Simulation summary

- LiGaWTeO8 [P2]: DD-r2SCANH with spin-orbit coupling calculated band gap 5.47 eV
- Sn3Pt4Zr3Y2K2Te4 [I-4m2, #119]: r2SCAN+rVV10 calculated band gap 0.00 eV
- PtZn2O4 [P1, #1]: HSE06 hybrid DFT calculated band gap 2.73 eV
- TlAsO4 [Cmcm, #63]: G0W0 with spin-orbit coupling calculated band gap 2.42 eV
- ErPrO3 [Pnma, #62]: HSE06 hybrid DFT (remark: 4f levels left out) calculated band gap 6.31 eV
- GaAlB2O6 [R-3, #148]: r2SCANh calculated band gap 6.97 eV
- Ru4Sr3O12 [I4/mmm, #139]: r2SCAN meta-GGA calculated band gap 0.00 eV
- MgLi2Cl4 [Cmmm, #65]: HSE06 hybrid DFT calculated band gap 7.35 eV
- CsZn5GaS7 [Pmn21]: HSE06 hybrid DFT calculated band gap 2.11 eV
- GeSi3 [P-4m2]: HSE06 with spin-orbit coupling calculated band gap 0.88 eV
- Cu2InSn [P4/mmm]: r2SCAN meta-GGA calculated band gap 0.00 eV
- AgLaSe [P6_3/mmc, #194]: HSE06 hybrid DFT calculated band gap 0.00 eV
- Nb5Ga23BePO48 [P1, #1]: r2SCAN meta-GGA calculated band gap 0.97 eV
- Hf5MgN6 [C2/m, #12]: HSE06 hybrid DFT calculated band gap 0.00 eV
- Ni3Pt2 [R-3m]: r2SCAN meta-GGA calculated band gap 0.00 eV
- GeS2 [I-43m, #217]: HSE06 hybrid DFT calculated band gap 3.73 eV [expt.: GeS2 (amorphous): optical gap 3.07 eV (298 K, Tauc gap)]
- HfGe4O10 [Pnnm, #58]: G0W0 with spin-orbit coupling calculated band gap 5.55 eV
- ZrCl4 [P2_12_12, #18]: HSE06 hybrid DFT calculated band gap 4.43 eV
- TiTa2V2O10 [P-421m]: HSE06 hybrid DFT calculated band gap 2.56 eV
- ZnAg2Br4 [Fd-3m, #227]: HSE06 hybrid DFT calculated band gap 2.71 eV
- TiZr2N4 [Pnma, #62]: HSE06 hybrid DFT calculated band gap 1.24 eV
- Mo3Zr4C2N2 [I4/mmm, #139]: r2SCAN meta-GGA calculated band gap 0.00 eV
- KLa3GeTe3 [I4132]: HSE06 hybrid DFT calculated band gap 0.59 eV
- Sb2TeSe3 [P2_1/m, #11]: HSE06 hybrid DFT calculated band gap 0.52 eV